| crystal | symmetry | system | theory | remark | wavenumber of the lowest-lying optical phonon at the Brillouin zone centre (negative if imaginary) [cm-1] |
|---|---|---|---|---|---|
| PbSn₂SeTe₂ | P3m1 | - | PBEsol | - | 34.30 |
| 1T-TiS2 | P-3m1 | - | rev-vdW-DF2 | doubtful | 165.6 |
| 1T-titanium diselenide | P3̄m1 | -1.6% biaxial strain in the (0001) plane | LDA | - | 144.4 |
| WHfO₅ | I4mm | - | MACE-MPA-0 (machine-learned potential) | - | -130.9 |
| MgHg₂STe₂ | Imm2 | - | PBEsol | - | 13.91 |
| CuPt-ordered InGaAs2 | R3m | - | r2SCAN | - | 51.67 |
| ZnCd₂Te₃ | Imm2 | -2% biaxial strain in the (010) plane | PET-MAD-S 1.6 (machine-learned potential) | - | 36.57 |
| AlBPSb | R3m | on the lattice of GaBPSb | PET-OMAD-S (machine-learned potential) | - | 95.34 |